First-principles data

Formula; System; Method; Remark; Lower limit of log10 of the uptake rate on Mo(110) over that on SiOCH (150 °C); Upper limit of log10 of the uptake rate on Mo(110) over that on SiOCH (150 °C)
bare Mo(110) vs. methylated a-SiO2 as a SiOCH model (2.8 nm⁻² Si-CH3, 1.4 nm⁻² OH); "initial uptake of bis(ethylcyclopentadienyl)ruthenium after the inhibitor pyridine (100 Pa; a full layer wherever it stays), precursor pressure at the surface 10 Pa"; transition-state theory on r2SCAN+rVV10 (no better than guessing on published processes); "this method missed its lab check on sticking probabilities; first steps on ideal surfaces, not a film's selectivity; one patch of a glass that a learned potential made; the limits are for a further step that takes 1 s or no time; the slab may have a lower form; this approach missed its lab check on selectivity; uptake on Mo(110) may be too high; uptake on SiOCH may be too high"; 1.5; 5.5